DFT results

IrMn2S6 (P-1) was studied in HSE06, where its computed smallest direct gap equals 0.71 eV and its computed SOC-corrected band gap equals 0.67 eV.